{"formula": "chalcopyrite CuInTe2(110)/tetragonal CuGaTe2(110) interface", "xc": "hybrid DFT (HSE06)", "valence offset (film less substrate) [eV]": -0.02}
{"formula": "trigonal Nd2O2Se(0001)/trigonal BaZnO2(10-10) interface", "xc": "r²SCAN+rVV10 with HSE06 band edges", "remark": "4f levels left out", "valence offset (film less substrate) [eV]": 1.33, "conduction offset (film less substrate) [eV]": 0.33}
{"formula": "half-Heusler NbFeSb(110)/TiO2(101) (I41/amd) interface", "xc": "r²SCAN+rVV10 with HSE06 band edges", "valence offset (film less substrate) [eV]": 2.75, "conduction offset (film less substrate) [eV]": 0.41}
{"formula": "F-43m BeTe(110) on P-4m2 AlGaAs2(112) [zincblende (110)], fit 2", "xc": "r²SCAN+rVV10", "remark": "not checked against measurements", "valence offset (film less substrate) [eV]": 0.04, "conduction offset (film less substrate) [eV]": 0.70}